r2SCAN predicts that MgScCuP2 (P3m1) has an enthalpy of formation of -0.97 eV per atom.
AM05 gives Hf5Co (P4/mmm) an enthalpy of formation of -0.10 eV per atom.